Calculated properties

crystal, space group, case, functional, remark, result, measured
Rb2HfF6 (rubidium hexafluorohafnate(IV)), No. 164, "Cs incorporated on the Rb sublattice, 1 in every 6 substituted", r2SCAN0, -, theoretical widest gap near the Fermi level 10.87 eV; theoretical gap between filled and empty levels 10.87 eV, -
Cu2ZnSiS4, Pmn21, "Sb substituting for Si, 1 in 4", GW (G₀W₀@HSE06), -, theoretical widest gap near the Fermi level 1.105 eV; theoretical gap between filled and empty levels 1.000 eV, "undoped Cu2ZnSiS4 (wurtz-stannite, Pmn21): band gap = 2.97 eV (300 K, indirect)"
CaLaRh4In2, No. 187, "(11-20) face, 9.1 Å slab", r²SCAN, -, mean distance to the nearest neighbour 2.691 Å; distance between the film's outermost nuclei 7.350 Å; shortest distance between two atoms 2.577 Å, -
wolframite-type scandium orthoniobate, -, "Li incorporated on the Sc sublattice, 1 in every 8 substituted", MACE-MPA-0 (machine-learned potential), -, substitution energy 6.62 eV, -
TiPt5, -, "(100) thin film, thickness ≈ 10 Å, Co substituted for the outermost Pt", PBEsol, doubtful, work function 4.36 eV, -
Y2ScZn, No. 99, "Lu incorporated on the Y sublattice (next to 1 Sc, 8 Y and 4 Zn), 1 in every 16 substituted", PBEsol, -, density of states within about 0.4 eV of the Fermi level 1.243 states/eV per atom, -
ZrIrGe, No. 62, -, mBEEF, -, volume 16.4 Å³ per atom, -
Sc2MoMn, No. 99, -, r²SCAN, -, lattice constant a 3.053 Å; lattice constant c 7.712 Å; density 5.564 g/cm³; mean distance to the nearest neighbour 2.677 Å; shortest distance between two atoms 2.524 Å, -